Simulation summary

MgFeRh (space group P4/nmm) by DFT (r2SCAN) → theoretical band gap 0.00 eV
BaEr2CoO5 (space group Pnma) by hybrid DFT (HSE06) (remark: 4f levels left out) → theoretical band gap 3.89 eV
Pd₈Zn₂Si (space group Immm) by DFT (r2SCAN) → theoretical band gap 0.00 eV
Na₂RaCl₄ (space group Cmcm) by hybrid DFT (HSE06) → theoretical band gap 6.33 eV
La₂YPt₂ (space group P4/mbm) by DFT (r2SCAN) → theoretical band gap 0.00 eV
Cs₂Cu₂HfS₄ (space group C2/m) by hybrid DFT (HSE06) → theoretical band gap 1.03 eV
MnAu₅ (space group P4/mmm) by DFT (r2SCAN) → theoretical band gap 0.00 eV
Fe₂P₂O₇ (space group P2₁/c) by hybrid DFT (HSE06) → theoretical band gap 4.01 eV